Relaxed structures from a DFT study of these cases:
- an O vacancy with added N near the interface of amorphous Al2O3 on monolayer WSe2
- an O vacancy near the interface of amorphous Al2O3 on monolayer WSe2

They can include metastable forms and reference structures, such as a clean host or a free molecule. Learned potentials proposed many of the starting structures, and made any amorphous part.

A periodic cell (Al64H8NO99Se32W16, net moment 1 μB), relaxed in r2SCAN+rVV10:
220
Lattice="13.1978 0 0 0 11.4296 0 0 0 19.3007" pbc="T T T"
Se 0.548 0.834 1.63
Se 3.831 0.848 1.595
Se 7.139 0.861 1.602
Se 10.439 0.862 1.628
Se 2.175 3.696 1.606
Se 5.488 3.694 1.61
Se 8.78 3.715 1.64
Se 3.831 6.54 1.574
Se 7.14 6.549 1.591
Se 0.517 6.555 1.606
Se 10.428 6.579 1.643
Se 2.178 9.413 1.583
Se 5.482 9.422 1.568
Se 8.791 9.429 1.588
Se 12.079 9.428 1.602
Se 12.065 3.733 1.67
W 3.839 8.449 3.231
W 7.13 8.467 3.239
W 0.538 2.755 3.294
W 3.83 2.75 3.274
W 7.136 2.751 3.294
W 10.421 2.759 3.31
W 2.184 5.605 3.261
W 5.478 5.607 3.261
W 8.776 5.623 3.295
W 12.082 5.628 3.309
W 0.53 8.461 3.261
W 10.429 8.482 3.28
W 2.199 11.314 3.268
W 5.481 11.32 3.254
W 8.774 11.327 3.273
W 12.098 11.321 3.285
Se 0.556 0.842 4.933
Se 3.842 0.841 4.936
Se 7.124 0.837 4.944
Se 10.425 0.833 4.942
Se 5.473 3.712 4.945
Se 0.547 6.563 4.944
Se 3.831 6.559 4.92
Se 7.113 6.582 4.932
Se 2.206 9.39 4.906
Se 5.472 9.408 4.904
Se 8.758 9.41 4.912
Se 12.092 9.418 4.944
Se 2.19 3.712 4.951
Se 8.77 3.715 4.973
Se 12.088 3.714 4.975
Se 10.426 6.59 4.961
H 1.484 8.308 7.218
H 1.641 11.287 7.226
H 9.596 6.285 7.511
O 12.292 0.596 7.67
H 7.532 8.04 7.729
O 7.207 8.956 7.651
O 9.803 10.1 7.72
O 1.412 10.556 7.818
O 1.424 2.138 7.884
Al 10.557 0.315 7.95
N 8.884 0.966 8.04
O 9.518 5.439 7.959
O 1.411 7.71 7.977
O 4.321 7.57 8.065
O 6.958 6.139 8.156
O 11.738 3.292 8.325
O 7.105 3.375 8.307
O 12.109 6.036 8.318
Al 8.059 10.608 8.282
O 4.367 1.896 8.387
Al 12.976 2.149 8.43
O 12.2 8.967 8.36
Al 5.528 9.176 8.439
O 6.318 10.983 8.382
O 4.454 4.757 8.492
O 4.026 10.219 8.575
Al 12.968 10.596 8.627
Al 5.411 3.31 8.696
Al 12.958 7.411 8.716
Al 11.003 4.778 8.831
Al 7.995 4.943 8.823
Al 5.437 6.414 8.855
Al 4.892 0.289 9.029
Al 2.651 2.015 9.047
Al 2.845 7.384 8.991
Al 8.346 2.329 9.054
Al 10.622 9.385 9.078
Al 2.398 10.25 9.382
O 9.37 3.68 9.535
O 11.352 11.005 9.645
O 2.34 5.888 9.789
O 5.956 8.115 9.808
O 9.822 8.12 9.887
O 2.741 0.481 9.995
Al 3.631 4.657 10.128
O 0.71 10.11 10.065
O 8.449 10.385 10.066
O 13.166 1.711 10.207
O 2.854 8.644 10.252
O 2.497 3.212 10.371
O 7.708 1.653 10.527
O 5.304 3.384 10.511
O 0.123 7.413 10.484
O 4.971 5.952 10.61
O 5.099 0.598 10.738
O 7.643 4.993 10.66
O 10.7 5.478 10.651
Al 11.95 0.7 11.129
Al 1.055 5.976 11.078
Al 8.571 8.897 11.119
O 0.104 4.448 11.246
Al 9.278 4.419 11.237
Al 10.743 7.222 11.286
Al 8.569 0.228 11.381
Al 13.192 9.182 11.396
Al 6.168 1.789 11.501
Al 0.931 2.78 11.474
Al 5.767 7.671 11.47
O 10.231 0.913 11.639
Al 6.045 4.746 11.563
Al 3.523 0.576 11.673
O 11.471 8.835 11.714
O 9.129 7.412 11.998
Al 2.991 8.608 12.018
O 6.945 8.893 12.034
O 10.474 3.453 12.157
Al 11.769 4.701 12.167
O 12.622 10.814 12.259
O 2.083 6.21 12.44
O 3.601 10.327 12.408
O 7.096 0.427 12.513
O 1.875 0.992 12.529
O 9.098 10.056 12.484
O 12.561 1.827 12.629
O 6.625 3.258 12.613
O 6.473 6.34 12.623
O 4.42 7.783 12.639
O 1.31 8.845 12.574
O 11.712 6.452 12.662
O 4.31 1.87 12.791
O 1.823 3.448 13.041
O 4.547 4.754 12.999
O 8.775 5.074 13.129
Al 10.859 9.99 13.071
Al 10.607 1.901 13.217
Al 8.13 6.712 13.167
Al 0.321 0.493 13.467
Al 7.441 9.617 13.602
Al 2.676 5.104 13.683
O 8.756 2.184 13.782
O 12.253 4.27 13.824
Al 5.044 6.459 13.791
Al 2.756 1.945 13.884
Al 5.213 3.189 13.885
Al 7.955 3.736 13.859
O 10.823 0.073 14.05
Al 7.529 0.978 14.107
Al 3.977 10.358 14.129
Al 11.847 7.059 14.29
Al 1.203 8.974 14.306
Al 0.523 3.552 14.357
O 7.946 8.005 14.363
O 11.015 8.681 14.382
O 5.607 9.945 14.625
O 0.516 10.552 14.718
O 0.972 1.862 14.845
O 6.579 4.295 14.84
O 3.608 6.183 14.816
O 7.961 10.862 14.782
O 3.355 0.444 14.859
O 6.167 1.79 14.903
O 3.69 3.195 14.937
O 2.905 9.091 14.855
O 11.02 2.312 14.977
O 1.448 4.914 15.014
O 0.249 7.639 14.962
Al 11.249 4.053 15.32
O 11.147 5.941 15.481
O 5.891 6.939 15.452
Al 10.675 0.648 15.735
O 9.474 4.173 15.958
Al 7.611 7.627 16.102
Al 10.606 8.937 16.125
O 12.847 3.615 16.241
Al 4.435 6.427 16.331
O 9.006 1.198 16.43
Al 5.803 10.14 16.397
Al 6.663 4.697 16.542
O 9.458 7.697 16.549
O 9.965 10.469 16.534
Al 0.231 10.58 16.547
Al 8.276 10.911 16.537
Al 3.252 0.519 16.631
O 12.279 0.528 16.554
Al 0.317 1.861 16.646
Al 6.122 1.762 16.679
Al 3.665 3.484 16.696
Al 0.935 4.827 16.693
Al 9.71 5.923 16.685
Al 3.067 8.96 16.668
Al 0.226 7.81 16.782
O 7.221 9.212 16.825
O 7.815 5.967 16.886
O 12.192 9.074 16.901
Al 9.011 2.819 17.035
O 4.89 4.792 16.981
O 1.383 9.177 17.021
O 4.106 10.386 16.972
O 6.632 0.15 17.073
O 1.548 0.512 17.077
O 4.371 1.872 17.145
O 7.19 3.101 17.244
O 2.077 3.648 17.343
O 3.78 7.595 17.358
O 0.423 6.269 17.477
O 10.559 5.478 18.168
H 11.471 5.793 18.212
O 10.264 2.862 18.262
O 12.847 2.198 18.399
H 11.847 2.388 18.363
H 10.459 3.824 18.416
H 0.059 2.922 18.892

A periodic cell (Al64H8NO99Se32W16, charge +1), relaxed in r2SCAN+rVV10:
220
Lattice="13.1978 0 0 0 11.4296 0 0 0 19.3007" pbc="T T T"
Se 1.161 1.196 1.545
Se 4.448 1.207 1.503
Se 7.763 1.208 1.511
Se 2.796 4.053 1.517
Se 6.106 4.052 1.519
Se 1.146 6.914 1.53
Se 4.46 6.895 1.491
Se 7.769 6.9 1.511
Se 11.049 6.922 1.545
Se 2.796 9.775 1.496
Se 6.108 9.771 1.483
Se 9.408 9.774 1.516
Se 12.694 9.784 1.522
Se 11.037 1.19 1.562
Se 9.388 4.067 1.569
Se 12.692 4.079 1.574
W 4.456 8.809 3.144
W 2.814 0.246 3.18
W 9.386 0.242 3.201
W 12.704 0.249 3.207
W 6.101 0.253 3.157
W 1.165 3.106 3.21
W 4.449 3.107 3.184
W 7.742 3.098 3.204
W 11.04 3.101 3.217
W 2.82 5.954 3.178
W 6.108 5.961 3.178
W 9.402 5.969 3.215
W 12.693 5.976 3.216
W 1.154 8.832 3.177
W 7.75 8.813 3.164
W 11.053 8.823 3.197
Se 4.463 1.196 4.843
Se 1.174 6.922 4.83
Se 4.466 6.918 4.831
Se 2.826 9.761 4.824
Se 6.088 9.778 4.801
Se 9.384 9.757 4.846
Se 1.17 1.194 4.864
Se 7.728 1.187 4.859
Se 11.036 1.191 4.87
Se 9.387 4.048 4.878
Se 2.813 4.06 4.868
Se 6.09 4.062 4.858
Se 12.703 4.056 4.88
Se 7.738 6.927 4.857
Se 11.048 6.93 4.885
Se 12.705 9.774 4.861
H 1.166 7.442 7.029
H 1.754 10.787 6.996
H 9.357 6.113 7.441
O 12.525 0.734 7.756
H 7.145 8.266 7.806
O 6.704 9.14 7.829
O 1.426 10.419 7.825
O 9.297 5.292 7.936
O 9.283 10.733 7.901
O 1.519 2.534 7.992
O 1.065 7.556 7.997
N 9.245 0.859 8.091
O 3.999 7.362 8.132
O 6.699 5.953 8.174
O 6.916 3.202 8.259
O 11.888 9.058 8.313
O 6.557 0.457 8.408
Al 10.941 1.265 8.384
O 4.215 1.833 8.429
O 11.869 5.895 8.35
Al 13.162 2.262 8.541
O 11.535 2.991 8.464
Al 5.034 8.772 8.546
Al 7.617 10.553 8.517
Al 12.921 10.576 8.535
O 4.213 4.62 8.591
O 4.117 10.241 8.634
Al 5.247 3.222 8.744
Al 12.58 7.391 8.698
Al 7.787 4.739 8.786
Al 10.737 4.643 8.861
Al 5.189 6.175 8.918
Al 7.988 1.953 8.969
Al 2.48 7.248 9.03
Al 4.934 0.34 9.051
Al 10.398 9.746 9.079
Al 2.606 1.997 9.175
O 9.174 3.435 9.433
Al 2.316 10.218 9.403
O 11.326 11.211 9.628
O 5.739 7.887 9.844
O 9.678 8.365 9.846
O 2.111 5.782 9.886
O 2.599 0.422 10.044
O 0.58 10.025 10.002
O 2.73 8.585 10.209
O 8.095 10.381 10.196
O 13.141 1.739 10.284
Al 3.426 4.587 10.258
O 13.051 7.362 10.459
O 2.417 3.122 10.558
O 5.227 3.235 10.553
O 7.49 4.833 10.633
O 10.466 5.368 10.617
O 7.626 1.627 10.656
O 4.783 5.786 10.687
O 4.993 0.504 10.782
Al 0.803 5.928 11.143
Al 11.904 0.686 11.222
Al 9.092 4.198 11.178
Al 8.396 8.874 11.167
O 13.117 4.372 11.28
Al 10.602 7.189 11.251
Al 13.039 9.176 11.395
Al 8.423 0.203 11.515
Al 5.617 7.531 11.531
Al 6.035 1.722 11.587
Al 0.839 2.74 11.589
Al 5.921 4.608 11.606
Al 3.407 0.509 11.719
O 10.141 0.791 11.695
O 11.321 8.809 11.764
O 8.951 7.33 11.888
Al 2.852 8.54 12.02
O 6.758 8.802 12.049
O 10.33 3.323 12.128
Al 11.572 4.607 12.193
O 12.587 10.778 12.246
O 3.461 10.241 12.422
O 1.862 6.133 12.489
O 1.164 8.757 12.548
O 8.929 9.988 12.523
O 6.933 0.35 12.606
O 1.764 0.942 12.58
O 6.336 6.226 12.637
O 11.521 6.373 12.638
O 12.443 1.763 12.695
O 6.5 3.188 12.692
O 4.248 7.667 12.651
O 4.2 1.786 12.837
O 1.669 3.394 13.125
O 4.388 4.659 13.05
O 8.653 4.987 13.126
Al 8.013 6.621 13.132
Al 10.659 9.89 13.132
Al 10.464 1.8 13.262
Al 0.222 0.419 13.525
Al 7.2 9.527 13.649
Al 2.489 5.044 13.737
O 8.623 2.095 13.787
O 12.083 4.194 13.844
Al 4.894 6.339 13.827
Al 2.637 1.874 13.942
Al 5.095 3.116 13.956
Al 7.873 3.684 13.969
O 10.695 11.399 14.088
Al 7.402 0.9 14.198
Al 3.816 10.263 14.157
Al 11.666 6.959 14.294
O 7.785 7.897 14.344
Al 1.041 8.866 14.298
Al 0.35 3.473 14.43
O 10.823 8.573 14.406
O 5.452 9.834 14.636
O 0.373 10.45 14.733
O 3.444 6.106 14.845
O 7.802 10.746 14.816
O 3.214 0.35 14.89
O 0.836 1.777 14.89
O 6.434 4.22 14.895
O 2.742 8.988 14.855
O 6.029 1.709 14.973
O 10.864 2.218 15.007
O 3.556 3.1 14.995
O 0.07 7.541 14.957
O 1.279 4.843 15.078
Al 11.076 3.961 15.342
O 10.952 5.839 15.478
O 5.723 6.854 15.469
Al 10.528 0.551 15.776
O 9.237 4.068 15.88
Al 7.44 7.523 16.097
Al 10.438 8.845 16.158
O 12.675 3.524 16.257
O 8.816 1.099 16.394
Al 4.273 6.332 16.363
Al 5.644 10.034 16.425
O 9.281 7.606 16.549
O 12.139 0.437 16.573
Al 6.493 4.596 16.604
O 9.811 10.384 16.579
Al 0.08 10.479 16.569
Al 8.113 10.797 16.57
Al 3.1 0.411 16.667
Al 5.958 1.655 16.745
Al 0.193 1.767 16.697
Al 9.517 5.836 16.681
Al 2.9 8.852 16.678
Al 3.495 3.377 16.753
Al 0.758 4.727 16.751
Al 0.056 7.709 16.791
O 7.063 9.104 16.83
O 7.642 5.875 16.913
O 12.029 8.978 16.908
Al 8.828 2.717 17.011
O 4.715 4.698 17.023
O 1.218 9.067 17.026
O 3.948 10.273 16.976
O 6.472 0.037 17.115
O 1.399 0.393 17.104
O 4.207 1.765 17.196
O 7.027 3.001 17.294
O 1.881 3.501 17.364
O 3.608 7.494 17.384
O 0.226 6.174 17.507
O 10.382 5.37 18.142
O 10.133 2.765 18.168
H 11.29 5.697 18.186
H 11.694 2.264 18.347
H 10.325 3.725 18.343
O 12.693 2.095 18.421
H 13.059 2.837 18.928

A periodic cell (Al64H8NO99Se32W16, charge +1), relaxed in r2SCAN+rVV10:
220
Lattice="13.1978 0 0 0 11.4296 0 0 0 19.3007" pbc="T T T"
Se 1.282 1.201 1.525
Se 4.574 1.208 1.51
Se 7.875 1.216 1.519
Se 2.92 4.048 1.519
Se 6.231 4.046 1.539
Se 1.27 6.907 1.517
Se 4.582 6.895 1.496
Se 7.884 6.895 1.514
Se 11.167 6.909 1.53
Se 2.918 9.773 1.488
Se 6.225 9.776 1.485
Se 9.521 9.775 1.506
Se 12.811 9.78 1.502
Se 11.146 1.194 1.555
Se 9.502 4.068 1.581
Se 12.81 4.075 1.566
W 4.574 8.814 3.145
W 2.932 0.244 3.173
W 6.221 0.247 3.169
W 9.496 0.247 3.197
W 12.828 0.249 3.183
W 1.277 3.102 3.205
W 4.567 3.107 3.196
W 7.875 3.094 3.23
W 11.158 3.104 3.217
W 2.939 5.952 3.176
W 6.223 5.958 3.188
W 9.524 5.973 3.216
W 12.814 5.974 3.206
W 1.27 8.827 3.163
W 7.871 8.813 3.162
W 11.17 8.809 3.177
Se 4.575 1.19 4.847
Se 11.164 1.186 4.848
Se 1.29 6.924 4.821
Se 4.58 6.922 4.836
Se 2.936 9.76 4.822
Se 6.211 9.773 4.808
Se 9.513 9.751 4.826
Se 12.818 9.772 4.838
Se 1.281 1.188 4.854
Se 7.862 1.184 4.881
Se 2.922 4.058 4.87
Se 6.208 4.064 4.873
Se 9.523 4.06 4.897
Se 12.823 4.059 4.88
Se 7.859 6.927 4.86
Se 11.175 6.93 4.881
H 1.213 7.439 7.036
H 1.621 10.954 7.069
H 9.349 6.229 7.459
O 12.248 0.491 7.695
N 9.362 1.711 7.76
O 6.729 8.997 7.826
O 1.357 10.396 7.809
O 1.265 2.206 7.94
H 7.078 8.072 7.889
O 9.439 10.346 7.877
O 9.253 5.414 7.956
O 1.097 7.526 8.001
Al 10.51 0.404 8.086
O 3.977 7.371 8.129
O 6.553 0.256 8.217
O 6.668 6.126 8.19
O 11.467 3.142 8.341
O 6.897 3.359 8.327
O 11.846 5.892 8.342
O 11.91 8.901 8.334
O 4.173 1.826 8.39
Al 7.714 10.439 8.417
Al 12.833 2.085 8.465
Al 5.036 8.785 8.533
O 4.204 4.628 8.562
O 4.071 10.232 8.593
Al 12.865 10.454 8.558
Al 5.217 3.216 8.735
Al 12.644 7.305 8.732
Al 7.747 4.932 8.847
Al 4.974 0.313 8.948
Al 10.694 4.668 8.854
Al 5.138 6.2 8.94
Al 8.174 2.299 9
Al 2.485 1.923 9.082
Al 2.485 7.233 9.063
Al 10.383 9.424 9.109
Al 2.289 10.202 9.38
O 9.143 3.699 9.568
O 11.181 10.978 9.66
O 2.098 5.748 9.883
O 5.645 7.928 9.897
O 9.584 8.142 9.904
O 2.541 0.395 10.027
O 0.552 9.992 10.016
O 8.107 10.32 10.146
O 12.984 1.656 10.232
Al 3.392 4.528 10.223
O 2.707 8.586 10.215
O 7.61 1.606 10.513
O 2.327 3.078 10.452
O 5.162 3.255 10.544
O 13.115 7.334 10.476
O 4.971 0.529 10.694
O 7.41 4.973 10.69
O 10.479 5.435 10.681
O 4.711 5.786 10.688
Al 11.788 0.64 11.161
Al 0.804 5.883 11.153
Al 8.361 8.843 11.193
O 13.084 4.344 11.273
Al 9.05 4.382 11.283
Al 10.546 7.165 11.315
Al 8.391 0.181 11.429
Al 13.011 9.13 11.391
Al 6.037 1.734 11.482
Al 0.743 2.681 11.523
Al 5.84 4.641 11.618
Al 5.563 7.56 11.568
Al 3.382 0.512 11.661
O 10.066 0.83 11.664
O 11.286 8.775 11.717
O 8.931 7.345 12.023
Al 2.823 8.568 12.014
O 6.73 8.806 12.081
O 10.263 3.379 12.167
Al 11.558 4.617 12.192
O 12.475 10.743 12.245
O 3.455 10.254 12.401
O 6.914 0.394 12.517
O 1.699 0.905 12.545
O 1.839 6.107 12.506
O 8.913 9.997 12.503
O 6.458 3.182 12.648
O 1.14 8.769 12.557
O 12.385 1.75 12.654
O 6.265 6.252 12.68
O 11.536 6.379 12.673
O 4.192 7.682 12.683
O 4.131 1.78 12.802
O 4.351 4.652 13.045
O 1.624 3.359 13.079
O 8.579 5.002 13.144
Al 10.662 9.904 13.097
Al 10.421 1.826 13.237
Al 7.932 6.636 13.198
Al 0.15 0.404 13.488
Al 2.462 5.006 13.733
Al 7.178 9.515 13.675
O 8.576 2.104 13.806
O 12.052 4.187 13.847
Al 2.573 1.853 13.896
Al 5.031 3.086 13.915
Al 7.789 3.665 13.92
Al 4.834 6.346 13.851
Al 7.342 0.905 14.126
Al 3.789 10.272 14.14
O 10.658 11.415 14.064
Al 11.661 6.965 14.312
Al 1.018 8.87 14.303
Al 0.318 3.453 14.39
O 7.733 7.915 14.398
O 10.818 8.584 14.391
O 5.421 9.843 14.636
O 0.327 10.446 14.721
O 7.756 10.78 14.792
O 3.172 0.351 14.87
O 5.976 1.702 14.928
O 0.778 1.762 14.866
O 6.389 4.212 14.874
O 3.4 6.078 14.867
O 2.718 9.002 14.859
O 10.829 2.223 14.996
O 3.498 3.093 14.964
O 0.063 7.542 14.972
O 1.242 4.81 15.06
Al 11.054 3.963 15.344
O 10.949 5.851 15.501
O 5.682 6.846 15.499
Al 10.489 0.555 15.751
O 9.251 4.088 15.936
Al 7.408 7.53 16.141
Al 10.409 8.841 16.138
O 12.643 3.513 16.268
O 8.809 1.104 16.43
Al 4.228 6.326 16.384
Al 5.609 10.05 16.423
O 9.77 10.377 16.538
Al 8.083 10.824 16.55
Al 3.06 0.421 16.642
O 12.09 0.427 16.57
Al 6.462 4.605 16.581
O 9.254 7.607 16.561
Al 0.039 10.475 16.555
Al 5.924 1.67 16.704
Al 0.134 1.754 16.663
Al 3.46 3.383 16.724
Al 0.728 4.722 16.735
Al 9.506 5.838 16.701
Al 2.87 8.863 16.678
Al 0.032 7.71 16.797
O 7.027 9.124 16.843
O 7.615 5.874 16.928
O 11.995 8.973 16.909
Al 8.812 2.726 17.024
O 4.688 4.69 17.022
O 1.188 9.076 17.034
O 3.914 10.287 16.977
O 6.439 0.059 17.095
O 1.359 0.401 17.084
O 4.174 1.772 17.167
O 6.998 3.005 17.266
O 1.872 3.54 17.379
O 3.568 7.503 17.395
O 0.206 6.17 17.506
O 10.099 2.776 18.211
O 10.371 5.406 18.179
H 11.291 5.706 18.179
O 12.687 2.087 18.418
H 11.691 2.272 18.358
H 10.301 3.737 18.361
H 13.08 2.848 18.874

A periodic cell (Al64H8NO99Se32W16, charge +1), relaxed in r2SCAN+rVV10:
220
Lattice="13.1978 0 0 0 11.4296 0 0 0 19.3007" pbc="T T T"
Se 0.534 0.908 1.649
Se 3.811 0.922 1.596
Se 7.128 0.926 1.603
Se 10.432 0.937 1.622
Se 2.17 3.768 1.605
Se 5.476 3.768 1.624
Se 8.762 3.787 1.643
Se 0.507 6.626 1.617
Se 3.812 6.614 1.576
Se 7.128 6.614 1.595
Se 10.423 6.654 1.64
Se 2.172 9.489 1.584
Se 5.474 9.499 1.581
Se 8.775 9.501 1.594
Se 12.066 9.489 1.599
Se 12.056 3.794 1.668
W 3.831 8.52 3.237
W 7.121 8.523 3.246
W 0.54 2.848 3.305
W 3.818 2.817 3.283
W 7.124 2.8 3.301
W 10.395 2.837 3.31
W 2.172 5.668 3.269
W 5.455 5.694 3.269
W 8.788 5.701 3.297
W 12.063 5.681 3.31
W 0.526 8.545 3.265
W 10.408 8.56 3.285
W 2.188 11.382 3.277
W 5.457 11.412 3.26
W 8.785 11.411 3.278
W 12.072 11.366 3.285
Se 0.532 0.914 4.93
Se 10.421 0.915 4.947
Se 5.465 3.787 4.946
Se 0.53 6.634 4.941
Se 3.814 6.634 4.932
Se 7.107 6.645 4.94
Se 2.2 9.464 4.915
Se 5.466 9.485 4.903
Se 8.743 9.486 4.918
Se 3.825 0.913 4.953
Se 7.12 0.898 4.953
Se 2.186 3.785 4.971
Se 8.753 3.787 4.976
Se 12.073 3.78 4.983
Se 10.422 6.664 4.97
Se 12.079 9.483 4.953
H 1.47 8.41 7.307
H 1.625 11.342 7.303
H 9.6 6.329 7.603
O 7.204 8.939 7.621
O 12.28 0.57 7.671
H 7.53 8.025 7.724
O 9.815 10.066 7.716
O 1.411 10.543 7.811
O 1.43 2.075 7.866
O 9.524 5.435 7.948
Al 10.545 0.292 8.003
N 8.886 0.944 7.989
O 1.419 7.703 7.968
O 6.961 6.108 8.132
O 4.328 7.547 8.056
O 11.766 3.29 8.285
O 7.108 3.351 8.288
O 12.113 6.023 8.29
Al 8.074 10.616 8.28
O 4.37 1.872 8.375
Al 12.978 2.121 8.425
O 12.21 8.945 8.351
Al 5.54 9.159 8.444
O 6.321 10.96 8.381
O 4.457 4.731 8.478
O 4.028 10.195 8.57
Al 12.965 10.575 8.636
Al 5.418 3.286 8.695
Al 12.966 7.389 8.718
Al 11.011 4.76 8.82
Al 8 4.913 8.811
Al 5.447 6.391 8.848
Al 4.894 0.266 9.03
Al 2.656 1.99 9.044
Al 8.359 2.289 9.017
Al 2.853 7.364 8.988
Al 10.627 9.348 9.075
Al 2.402 10.226 9.391
O 9.382 3.651 9.506
O 11.355 10.973 9.651
O 2.337 5.866 9.773
O 5.973 8.085 9.799
O 9.827 8.082 9.877
O 2.745 0.459 9.992
Al 3.631 4.636 10.115
O 0.714 10.081 10.066
O 8.456 10.355 10.061
O 13.164 1.688 10.198
O 2.863 8.62 10.251
O 2.493 3.192 10.355
O 7.716 1.633 10.505
O 5.306 3.36 10.503
O 0.12 7.384 10.483
O 7.649 4.962 10.646
O 10.71 5.45 10.639
O 4.972 5.927 10.598
O 5.1 0.578 10.736
Al 11.953 0.678 11.136
Al 1.059 5.949 11.074
Al 8.575 8.871 11.115
O 0.107 4.423 11.245
Al 9.286 4.385 11.215
Al 10.746 7.194 11.284
Al 8.574 0.207 11.367
Al 13.192 9.157 11.4
Al 6.182 1.768 11.483
Al 0.932 2.754 11.475
Al 5.775 7.652 11.467
O 10.234 0.889 11.639
Al 6.048 4.724 11.554
Al 3.527 0.554 11.675
O 11.47 8.811 11.71
O 9.131 7.386 11.992
Al 2.993 8.577 12.02
O 6.949 8.873 12.031
O 10.477 3.425 12.149
Al 11.77 4.675 12.167
O 12.625 10.789 12.259
O 2.094 6.189 12.431
O 3.599 10.303 12.406
O 7.104 0.413 12.498
O 1.873 0.973 12.523
O 9.1 10.031 12.483
O 12.565 1.805 12.623
O 6.625 3.233 12.601
O 6.48 6.314 12.614
O 4.428 7.759 12.636
O 1.311 8.817 12.574
O 11.709 6.424 12.664
O 4.305 1.85 12.791
O 1.825 3.428 13.039
O 4.551 4.731 12.995
O 8.782 5.047 13.125
Al 10.86 9.966 13.07
Al 10.607 1.878 13.219
Al 8.136 6.684 13.164
Al 0.323 0.469 13.465
Al 7.455 9.591 13.598
Al 2.683 5.084 13.679
O 8.758 2.164 13.79
Al 7.947 3.71 13.835
O 12.253 4.247 13.826
Al 5.052 6.434 13.787
Al 2.757 1.924 13.881
Al 5.21 3.163 13.877
O 10.826 0.051 14.05
Al 7.526 0.956 14.095
Al 3.978 10.336 14.126
Al 11.851 7.034 14.292
Al 1.204 8.951 14.305
Al 0.529 3.533 14.353
O 7.954 7.979 14.362
O 11.021 8.657 14.382
O 5.607 9.924 14.625
O 0.518 10.53 14.721
O 0.967 1.841 14.844
O 6.586 4.269 14.832
O 3.614 6.164 14.813
O 7.961 10.845 14.778
O 3.35 0.421 14.856
O 6.164 1.766 14.896
O 3.689 3.175 14.937
O 2.906 9.069 14.855
O 11.027 2.288 14.981
O 1.451 4.895 15.012
O 0.254 7.615 14.966
Al 11.256 4.032 15.325
O 11.162 5.922 15.498
O 5.902 6.91 15.45
Al 10.674 0.623 15.735
O 9.505 4.154 15.997
Al 7.617 7.604 16.101
Al 10.61 8.913 16.123
O 12.855 3.596 16.25
Al 4.442 6.408 16.328
Al 5.804 10.122 16.393
O 9.02 1.176 16.452
Al 6.67 4.68 16.531
O 9.964 10.443 16.53
Al 0.232 10.554 16.547
Al 8.277 10.892 16.532
Al 3.25 0.501 16.626
O 12.274 0.499 16.566
Al 0.302 1.832 16.634
O 9.462 7.676 16.556
Al 6.121 1.742 16.669
Al 3.67 3.471 16.694
Al 0.946 4.814 16.691
Al 9.721 5.905 16.701
Al 3.071 8.939 16.665
Al 0.228 7.787 16.782
O 7.222 9.191 16.825
O 7.823 5.944 16.895
O 12.194 9.051 16.907
Al 9.011 2.799 17.049
O 4.899 4.775 16.982
O 1.386 9.155 17.031
O 4.106 10.369 16.976
O 6.634 0.132 17.074
O 1.545 0.499 17.083
O 4.371 1.854 17.146
O 7.19 3.08 17.243
O 2.096 3.663 17.367
O 3.789 7.576 17.36
O 0.421 6.248 17.49
O 10.57 5.492 18.207
H 11.498 5.769 18.194
O 10.232 2.862 18.317
O 12.835 2.195 18.406
H 11.835 2.386 18.364
H 10.436 3.827 18.442
H 0.048 2.964 18.824
